DFT results

GaAlN2 (Pmn21), (100) surface, 4.8 Å film | LDA (remark: doubtful: it includes the strain energy of another functional's geometry) | surface energy per unit area: 2.33 J/m^2
tetragonal Sr4As2O (No. 139), (1 0 0) face, 4.8 Å thick | PBEsol | ionization potential (IP): 2.74 eV
hexagonal ScNbInC (No. 186), (10-10) face, 5.6 Å thick | PBE | density of states within about 0.2 eV of the Fermi energy: 0.822 states/eV per atom
trigonal diniobium carbide (Nb2C) (No. 164) | PBE | density of states within about 0.4 eV of the Fermi energy: 0.506 states/eV per atom
trigonal Ga3AlIn2N6 (No. 157) | PET-MAD-S 1.6 (machine-learned potential) | c44: 78.62 GPa | Poisson's ratio (Voigt–Reuss–Hill average): 0.278 | hardness (Vickers, empirical estimate): 13.63 GPa | longitudinal wave velocity of the polycrystalline aggregate: 6.942 km s⁻¹ | polycrystalline transverse sound velocity: 3.850 km s⁻¹ | Debye temperature from elastic wave velocities: 550.3 K
monoclinic W3Ge2Si4 (No. 12) | PET-OMat-S (machine-learned potential) | lowest optical phonon frequency at Γ (imaginary shown as negative): 106.8 1/cm
Pt3PdSi4 (Pm), neutral H interstitial, 32-atom cell | PBEsol | max. displacement of host atoms: 0.172 Å
tetragonal Mn2ZnAl (No. 123), (1 1 0) face, 7.7 Å thick | revPBE | magnetic moment: 1.41 Bohr magnetons per atom